Computed values

Compound	Space group	Case	Method	Remark	Result
Ag2SiTe3	#9	Te vacancy (V_{Te}), 4a site, fractional coordinates 0.39, 0.42, 0.11, growth limit where the defect forms most readily	r2SCAN+rVV10 with HSE06 band edges	-	formation energy with Fermi level at valence band top (charge 0) 1.11 eV; formation energy with Fermi level at valence band top (charge -1) 2.06 eV; formation energy with Fermi level at valence band top (charge -2) 3.32 eV; formation energy with Fermi level at valence band top (charge -3) 4.64 eV; formation energy with Fermi level at valence band top (charge -4) 5.74 eV
SbSe2	#12	Se vacancy (V_{Se}), Wyckoff 4i, x = 0.41, y = 0, z = 0.44, growth conditions giving the defect its lowest formation energy	r2SCAN+rVV10 with HSE06 band edges	further charges may be stable	formation energy with Fermi level at valence band top (charge 0) 0.38 eV; formation energy with Fermi level at valence band top (charge -2) 1.96 eV
SnGeO4	#65	O vacancy (V_{O}), Wyckoff 4i, x = 0, y = 0.32, z = 0, growth conditions giving the defect its lowest formation energy	r2SCAN with HSE06 band edges	-	formation energy with Fermi level at valence band top (charge +2) -3.50 eV; formation energy with Fermi level at valence band top (charge 0) 1.81 eV
CaGa2S4	#70	Ga on the S site (Ga_{S}), Wyck. 32h, x/a = 0.0, y/b = 0.34, z/c = 0.5, allowed chemical potentials that minimize the defect's E_f	r2SCAN with HSE06 band edges	further charges may be stable	formation energy with Fermi level at valence band top (charge +3) -1.66 eV; formation energy with Fermi level at valence band top (charge +2) -0.43 eV; formation energy with Fermi level at valence band top (charge +1) 0.84 eV; formation energy with Fermi level at valence band top (charge 0) 3.59 eV; formation energy with Fermi level at valence band top (charge -1) 5.93 eV; formation energy with Fermi level at valence band top (charge -2) 8.83 eV
KNaSmTaO5	#129	Ni on the Ta site (Ni_{Ta}), at the defect's most favorable μ limit	r2SCAN with HSE06 band edges	further charges may be stable	formation energy with Fermi level at valence band top (charge 0) 1.92 eV; formation energy with Fermi level at valence band top (charge -1) 3.37 eV; formation energy with Fermi level at valence band top (charge -2) 6.09 eV; formation energy with Fermi level at valence band top (charge -3) 10.00 eV; formation energy with Fermi level at valence band top (charge -4) 15.63 eV
rutile HfO2	-	Li interstitial defect (Li_{i}), at the defect's most favorable μ limit	r2SCAN with HSE06 band edges	further charges may be stable	formation energy with Fermi level at valence band top (charge +1) -3.74 eV; formation energy with Fermi level at valence band top (charge 0) 1.56 eV
layered perovskite BaLa2In2O7	-	Sn on the In site (Sn_{In}), at the defect's most favorable μ limit	r2SCAN with HSE06 band edges	further charges may be stable	formation energy with Fermi level at valence band top (charge +1) -2.33 eV; formation energy with Fermi level at valence band top (charge -1) 5.81 eV
Bi2GeTe4	R-3m	Bi vacancy, in the growth that favours it most	r2SCAN+rVV10 with HSE06 band edges	further charges may be stable	formation energy with Fermi level at valence band top (charge +3) 0.90 eV; formation energy with Fermi level at valence band top (charge +2) 1.30 eV; formation energy with Fermi level at valence band top (charge +1) 1.24 eV; formation energy with Fermi level at valence band top (charge -3) 1.78 eV